Computed values

Ca$_{2}$YOF$_{5}$ (#156) was studied in r²SCAN, where its energy of formation equals -4.21 eV/atom.

Within r²SCAN+rVV10, Ag$_{3}$TeI (#7) is found to have a net moment of 0.00 μB/atom.

ScGa$_{2}$Al$_{3}$ (#123) was studied in r²SCAN, where its net moment equals 0.00 μB/atom.

Within r²SCAN, NbGe$_{2}$ (#70) is found to have a net moment of 0.00 μB/atom.

Within r²SCAN+rVV10, Rb$_{4}$BaSrAg$_{2}$ (#160) is found to have a calculated band gap of 0.00 eV.

Within r²SCAN, HfBe5 (P6/mmm) is found to have a density of 6.11 g/cm³, an energy above competing phases of -19 meV/atom, a cohesive energy of 4.48 eV/atom and a states at Fermi level of 0.25 per eV per atom. Measurements on it find a density of 6.006 g/cm³ (X-ray density).

Li$_{2}$MgPb$_{3}$ (#123) was studied in r²SCAN, where its share of sunlight that a flat surface absorbs equals 11 %, its plasmonic quality −ε1/ε2 at 633 nm equals 5.97, its reflectance at 633 nm equals 93 %, its transmittance of daylight through a film 10 nm thick equals 46 %, its contrast of the reflectance between polarisations at 633 nm equals 3 points and its ratio of the second-greatest to the greatest of the three principal plasma energies equals 1.

Within r²SCAN, of the electrons alone, at long wavelengths, ScTiTaO6 (C2/m) is found to have a refractive index of 2.325 and a birefringence of 0.162.